Formula & Case & Functional & Remark & Result \\
\hline
rhombohedral LiPb(11$\bar{2}$0)/chalcopyrite AgAlTe$_{2}$(110) junction & - & r²SCAN+rVV10 & this method failed a lab check: work of separation & separation work 0.58 J/m^2 \\
TaIr$_{3}$–Ga$_{2}$AsP(001) interface & - & DFT (r2SCAN) & - & interfacial energy 0.74 J/m^2 \\
Al$_{0.6}$Mg$_{0.4}$O$_{1.3}$/SiGe gate stack & - & r²SCAN with hybrid band edges & a learned potential made the glass; this method failed its lab check & conduction band offset (Al$_{0.6}$Mg$_{0.4}$O$_{1.3}$ relative to SiGe) 2.269 eV; valence band offset (SiGe relative to Al$_{0.6}$Mg$_{0.4}$O$_{1.3}$) 3.703 eV \\
film of cubic CdSe(110) on tetragonal AlInAs$_{2}$(112) [zincblende (110)], fit 2 & - & r²SCAN+rVV10 & not checked against measurements & valence band offset (CdSe relative to AlInAs$_{2}$) -0.72 eV; conduction band offset (CdSe relative to AlInAs$_{2}$) -0.93 eV \\
Pca21 HfO2(210) on P63/mmc MgMoN2(0001) & - & r²SCAN+rVV10 & - & separation work 3.15 J/m^2; shortest distance across the interface 1.91 Å; interface dipole barrier 0.42 eV \\
orthorhombic ScGe$_{2}$(010) deposited on tetragonal WO$_{3}$(001) & - & r²SCAN+rVV10 with HSE06 band edges & this method failed a lab check: a barrier's change between two metals on one substrate & Schottky barrier to the conduction band -0.94 eV; Schottky barrier to the valence band 2.60 eV \\
P63/mcm Ti5Si3(10-10) on Cmc21 BaZnF4(010) & - & r²SCAN+rVV10 & this method failed a lab check: work of separation & separation work 1.31 J/m^2 \\
CoSi–Si(110) interface, with interfacial Li & - & r²SCAN with HSE06 band edges & this method failed its lab check & Schottky barrier to the conduction band 0.39 eV; Schottky barrier to the valence band 0.73 eV \\
film of cubic AlAs(111)A on cubic AlP(111)B, fit 3 & - & hybrid DFT (HSE06) & not checked against measurements & valence band offset (AlAs relative to AlP) 0.64 eV; conduction band offset (AlAs relative to AlP) 0.36 eV \\
YCu2 on 6H-SiC(000-1) & - & r²SCAN with HSE06 band edges & this method failed its lab check & Schottky barrier to the conduction band 1.70 eV; Schottky barrier to the valence band 1.21 eV \\
InSb/Zn0.1875Mg0.8125Te on InSb(110) & - & HSE06 with spin–orbit coupling & this method failed a lab check: barrier for electrons & conduction band offset (Zn$_{0.1875}$Mg$_{0.8125}$Te relative to InSb) 1.135 eV \\
Ru(0001) on MgWO$_{4}$(010) (wolframite type) & - & r²SCAN+rVV10 with HSE06 band edges & - & Schottky barrier to the conduction band 0.66 eV \\
hcp Tl(10$\bar{1}$1)/monazite-type LaVO$_{4}$(010) junction & - & r²SCAN+rVV10 & this method failed a lab check: work of separation & separation work 0.40 J/m^2 \\
Pb–Ge(111) interface & - & DFT (r2SCAN) & - & interfacial energy 0.45 J/m^2 \\
In in place of Ge at the interface of TiGe2(010) on Ge(001) & 1.24×10¹⁴ per cm² & DFT (r2SCAN) & the contact is strongly strained; an idealized interface; this method failed its lab check & interfacial segregation energy (Ge bulk reference) -0.83 eV; segregation energy from bulk TiGe$_{2}$ -0.54 eV; partition energy in TiGe$_{2}$ relative to Ge -0.28 eV \\
L21 Co$_{2}$MnGe(111)/cubic Cs$_{2}$SnCl$_{6}$(111) junction & - & r²SCAN+rVV10 & - & shortest distance across the interface 2.32 Å; interface dipole barrier 0.51 eV \\